Ga24ReB7N32 in P1 / r²SCAN / energy of formation: -0.53 eV/atom
MgZn4Te5 in I-4 / r2SCAN+rVV10 / energy of formation: -0.62 eV/atom